With HSE06 hybrid DFT, we obtain for a (010) slab of Mg2Cd3Se2Te3 in Cm, monoclinic (t_film = 4.5 Å) an ionization energy of 6.3 eV.